* low-density amorphous structure of InGaZnO4 at 4.75 grams per cubic centimetre, O atom (bonded to 2 Ga and 1 Zn; 2.88 Å from the defect) at an O vacancy holding one H (charge +1; as H on metal; the missing O was bonded to 2 In and 1 Ga; nearest metals Ga at 1.9 Å, In at 2.4 Å, In at 2.9 Å, Zn at 3.3 Å and Zn at 4.0 Å): LAK on r2SCAN geometries (remark: such values missed their lab check; a learned potential made the glass) electric quadrupole coupling constant C_Q of the O-17 nucleus 4.33 MHz
* a-In–Ga–Zn–O with cation ratio In:Ga:Zn = 3:1:2, O atom (bonded to 2 In and 1 Zn at 1.93 to 2.13 Å), quenched sample no. 3, free of defects: HSE06 on r2SCAN geometries (remark: such values missed their lab check; a learned potential made the glass) electric quadrupole coupling constant C_Q of the O-17 nucleus 5.82 MHz
* a-In–Ga–Zn–O with cation ratio In:Ga:Zn = 4:1:1, O atom (bonded to 4 In at 2.10 to 2.26 Å), quenched sample no. 2, free of defects: r²SCAN (remark: such values missed their lab check; a learned potential made the glass) electric quadrupole coupling constant C_Q of the O-17 nucleus 3.01 MHz, ηQ 0.27
* non-crystalline In-Zn oxide of metal composition In:Zn = 1:1, O atom (bonded to 2 In and 1 Zn; 3.28 Å from the defect) at an O vacancy holding two H (charge +2; as one H on metal and a hydroxyl; the missing O was bonded to 3 In and 1 Zn; nearest metals Zn at 1.9 Å, In at 2.2 Å, In at 2.2 Å, In at 2.7 Å and Zn at 3.3 Å): HSE06 on r2SCAN geometries (remark: such values missed their lab check; a learned potential made the glass; the structure isn't a minimum in HSE06) electric quadrupole coupling constant C_Q of the O-17 nucleus 4.56 MHz
* non-crystalline In-Ga oxide of metal composition In:Ga = 1:5, O atom (bonded to 2 In and 1 Ga at 1.79 to 2.13 Å), quenched sample no. 2, free of defects: r²SCAN (remark: such values missed their lab check; a learned potential made the glass) electric quadrupole coupling constant C_Q of the O-17 nucleus 4.91 MHz, ηQ 0.57
* a-In–Ga–Zn–O with cation ratio In:Ga:Zn = 1:1:4, O atom (bonded to 1 Ga and 3 Zn at 1.85 to 2.02 Å), quenched sample no. 1, free of defects: r2SCAN with semicore states (remark: such values missed their lab check; a learned potential made the glass) electric quadrupole coupling constant C_Q of the O-17 nucleus 2.89 MHz
* a-In2O3, O atom (bonded to 3 In; 3.18 Å from the defect) at an O vacancy holding two H (charge +2; as one H on metal and a hydroxyl; the missing O was bonded to 4 In; nearest metals In at 2.0 Å, In at 2.1 Å, In at 2.7 Å, In at 2.8 Å and In at 3.8 Å): HSE06 on r2SCAN geometries (remark: such values missed their lab check; a learned potential made the glass) electric quadrupole coupling constant C_Q of the O-17 nucleus 5.64 MHz
* amorphous In-Ga-Zn oxide (In:Ga:Zn = 4:2:3), O atom (bonded to 1 In, 1 Ga and 1 Zn; 2.50 Å from the defect) at an O vacancy holding two H (charge 0; as two H on metals; the missing O was bonded to 3 In; nearest metals In at 2.0 Å, In at 2.2 Å, In at 2.3 Å, Ga at 3.0 Å and Zn at 3.1 Å): r²SCAN (remark: such values missed their lab check; a learned potential made the glass) electric quadrupole coupling constant C_Q of the O-17 nucleus 5.03 MHz, ηQ 0.80
* a-In–Ga–Zn–O with cation ratio In:Ga:Zn = 2:1:3, O atom (bonded to 2 In and 1 Ga; 3.68 Å from the defect) at interstitial H (charge -1; as H on metal; nearest metals Zn at 1.6 Å, Zn at 1.9 Å, Zn at 2.8 Å, Zn at 3.0 Å and In at 3.1 Å): HSE06 on r2SCAN geometries (remark: such values missed their lab check; a learned potential made the glass; the structure isn't a minimum in HSE06; usually not the lowest form at this charge) electric quadrupole coupling constant C_Q of the O-17 nucleus 4.80 MHz
* a-In–Ga–Zn–O with cation ratio In:Ga:Zn = 2:1:2, O atom (bonded to 2 In, 1 Ga and 1 Zn; 3.09 Å from the defect) at an O vacancy (charge 0; the missing O was bonded to 3 In; nearest metals In at 1.8 Å, In at 1.9 Å, In at 2.5 Å, In at 3.2 Å and Zn at 3.5 Å): r²SCAN (remark: such values missed their lab check; a learned potential made the glass) electric quadrupole coupling constant C_Q of the O-17 nucleus 2.80 MHz, ηQ 0.88
* amorphous Ga2O3, O atom (bonded to 3 Ga at 1.78 to 1.94 Å), defect-free, quenched sample 3: LAK on r2SCAN geometries (remark: such values missed their lab check; a learned potential made the glass) electric quadrupole coupling constant C_Q of the O-17 nucleus 5.77 MHz
* a-In–Ga–Zn–O with cation ratio In:Ga:Zn = 2:2:1, O atom (bonded to 1 In, 1 Ga and 2 Zn at 1.87 to 2.33 Å), quenched sample no. 6, free of defects: r2SCAN with semicore states (remark: such values missed their lab check; a learned potential made the glass) electric quadrupole coupling constant C_Q of the O-17 nucleus 4.07 MHz